formula & case & method & remark & result \\
\hline
the reaction TiF4* + Al* → TiF3* + AlF* on Al-terminated γ-TiAl(110) & - & harmonic transition-state theory on r2SCAN+rVV10//rev-vdW-DF2 & the same calculation in rev-vdW-DF2 missed its lab check on barriers; the energy of spin polarization is rev-vdW-DF2's; the saddle is only one stage's, and another may be higher; DFT didn't follow the whole path; the slab's lower magnetic state isn't used & log10(k$_{rev}$/s⁻¹) at 300 °C, per site at unit coverages 8.2 \\
gas-phase reaction Rh(CO)⁺ → Rh + CO⁺ & - & ωB97M-V//ωB97X-D3(BJ) & not checked against measurements; a ground state's spin is unsure; an atom's spin-orbit lowering may be too small & D(0 K) 8.68 eV \\
bare copper(111) & triethylaluminium adsorbed, surface cell area 0.88 nm² & RPBE//r2SCAN+rVV10 & not checked against measurements; crowded by its periodic images & adsorption energy for molecular (undissociated) adsorption, negative if favourable 0.66 eV \\
amorphous In-Ga-Zn oxide (In:Ga:Zn = 2:1:2) & O atom (bonded to 2 In and 1 Ga; 3.17 Å from the defect) at an O vacancy (charge +2; the missing O was bonded to 1 In and 3 Zn; nearest metals Zn at 1.8 Å, Zn at 2.7 Å, In at 3.1 Å, Zn at 3.5 Å and Ga at 3.6 Å) & r2SCAN meta-GGA & such values missed their lab check; a learned potential made the glass; includes a lasting rearrangement of the glass & C_Q(¹⁷O) 4.17 MHz; EFG asymmetry parameter η 0.36 \\
the gas-phase reaction Zr(OH)4 → Zr(OH)3 + OH & - & a collision-limit estimate on PBE0-D3(BJ) & not checked against measurements & log10 of the upper-bound first-order rate constant (s⁻¹) in the high-pressure limit at 200 °C -39.2; log10 of the upper-bound first-order rate constant (s⁻¹) in the high-pressure limit at 300 °C -29.5; log10 of the upper-bound first-order rate constant (s⁻¹) in the high-pressure limit at 400 °C -22.8 \\
polar Pca2₁ HfO$_2$ containing Ba on 3.12% of cation sites together with compensating O-site vacancies on 1.56% of O sites & (001)-oriented film at -1% epitaxial strain, biaxial, one Hf$_{31}$BaO$_{63}$ special quasirandom structure, uniform switching through the t-phase & r2SCAN meta-GGA & the same calculation in r2SCAN+rVV10 missed its lab check; real films switch at far lower fields & E$_c$,int from the path's maximum slope, forward direction 17.1 MV/cm; E$_c$ (intrinsic, max. path slope, backward) 9.4 MV/cm \\
SiMe3Cl adsorbed on Si(110), with one H on each top Si atom & coverage 0.80 per nm², intact & r2SCAN+rVV10 & - & net Bader charge of the adsorbate -0.01 e; vacuum energy level shift on adsorption -0.27 eV \\
O atom transfer from adsorbed HCO to the Si-terminated Mo$_3$Si(110) surface, leaving CH* & - & r2SCAN+rVV10//rev-vdW-DF2 & not checked against measurements & energy change of the surface reaction, each species adsorbed on its own -0.93 eV \\